Computed values

When Ga1 Ge1 Pd1 Rh1 U1 (P4/nmm) is calculated with r²SCAN, the formation energy is -0.6 eV/atom.
We ran r²SCAN on RbNaFe2O4 (P21) and found that its formation energy is -1.8 eV/atom.
When Bi2 Fe1 Ni1 O6 (P4mm) is calculated with r2SCAN+U, the formation energy is -1.3 eV/atom.
We ran r²SCAN on Cl3 Li5 O1 (P4/mmm) and found that its formation energy is -2.0 eV/atom.
When CeRu2B2C (I4/mmm) is calculated with r²SCAN, the formation energy is -0.4 eV/atom.
When Ca2Co3Ge5 (C2/c) is calculated with r²SCAN, the formation energy is -0.4 eV/atom.
We ran r²SCAN on Ba2 Cs1 F6 K1 (P21/m) and found that its formation energy is -3.6 eV/atom.
When As1 Be1 Mn1 (Pnma) is calculated with r2SCAN+rVV10, the formation energy is -0.1 eV/atom.
When Pd1 Zn2 Zr1 (Cmcm) is calculated with r²SCAN, the formation energy is -0.5 eV/atom.
When F6 Mn2 Na1 (Pmn21) is calculated with r²SCAN, the formation energy is -2.9 eV/atom.
We ran r²SCAN on Br3 K7 Mn2 O6 (P-6) and found that its formation energy is -1.9 eV/atom.
We ran r2SCAN+rVV10 on Sc3SeI7 (P3m1) and found that its formation energy is -1.5 eV/atom.
When F2 O1 Zr1 (P4/mmm) is calculated with r2SCAN+rVV10, the formation energy is -3.8 eV/atom.
When Co1 H3 O3 (R3c) is calculated with r2SCAN+U+rVV10, the formation energy is -1.1 eV/atom. Experiment gives Co1 H3 O3 (phase not stated) a formation enthalpy of -177 kcal/mol (298 K).
We ran r2SCAN+U on MgMn(CO3)2 (R32) and found that its formation energy is -2.1 eV/atom.
We ran PBE on Cl3 Fe1 K1 (Pnma) and found that its formation energy is -1.3 eV/atom.
When Fe6 N1 Ni2 (I4/mmm) is calculated with PBE, the formation energy is 0.0 eV/atom.
We ran vdW-DF-cx on Nb1 Se2 (P63/mmc) and found that its formation energy is -0.9 eV/atom.
We ran r²SCAN on La2 Li1 O6 V1 (C2) and found that its formation energy is -3.2 eV/atom.
When Co1 Mn4 Ni3 Te4 (P-43m) is calculated with PBE, the formation energy is -0.1 eV/atom.
When Cl6 Po1 Rb2 (P42/m) is calculated with r2SCAN+rVV10, the formation energy is -1.6 eV/atom.
We ran r2SCAN+D4 on Cl3 H5 N1 P1 (P-1) and found that its formation energy is -0.6 eV/atom.
We ran rev-vdW-DF2 on S2Br2 (Aea2) and found that its formation energy is 0.0 eV/atom.
When B1 C1 U2 (P21/m) is calculated with r²SCAN, the formation energy is -0.2 eV/atom.
When Hf2 In1 Mo1 (Fm-3m) is calculated with r²SCAN, the formation energy is -0.2 eV/atom.
We ran r²SCAN on Pb3 Tl3 Y2 (Pmmm) and found that its formation energy is -0.3 eV/atom.
We ran r²SCAN on Cs1 H5 Sr2 (I4/mcm) and found that its formation energy is -0.5 eV/atom.
When Mn2 Ni2 O11 Sr4 (R-3m) is calculated with r²SCAN, the formation energy is -2.3 eV/atom.
We ran PBE on La1 Rh1 Sr8 (R-3m) and found that its formation energy is -0.1 eV/atom.
When Al1 C1 Gd1 Lu2 (P4/mmm) is calculated with r²SCAN, the formation energy is -0.5 eV/atom.
We ran r2SCAN+rVV10 on I4 Nb1 Se4 Si1 (P-1) and found that its formation energy is -0.5 eV/atom.
When As1 Er1 O1 Zn1 (P4/nmm) is calculated with r²SCAN, the formation energy is -2.1 eV/atom.